First-principles data

* 4H-SiC (No. 186), beryllium at the silicon position (Be<sub>Si</sub>), global-minimum configuration found for each charge state: DD-r²SCAN (remark: not checked against measurements) lowest principal value of the elastic dipole tensor for q = -2, E<sub>F</sub> = E<sub>VBM</sub> (positive = expansive) -3.2 eV, middle eigenvalue of the elastic dipole tensor, charge state -2, E<sub>F</sub> at the valence band maximum (positive for lattice expansion) -3.2 eV, largest principal elastic dipole component, q = -2, Fermi level referenced to and set at the VBM (positive sign for lattice dilation) 4.9 eV
* HfO<sub>2</sub> (No. 29), fluorine–vacancy complex (F<sub>O</sub>–V<sub>O</sub>), ground-state configuration along the migration path: HSE06 hybrid DFT (remark: the pair may not be bound; a rival form or path lies close; not checked against measurements) lowest principal value of the elastic dipole tensor for q = +3, E<sub>F</sub> = E<sub>VBM</sub> (positive = expansive) -3.5 eV, middle eigenvalue of the elastic dipole tensor, charge state +3, E<sub>F</sub> at the valence band maximum (positive for lattice expansion) 5.3 eV, largest principal elastic dipole component, q = +3, Fermi level referenced to and set at the VBM (positive sign for lattice dilation) 7.8 eV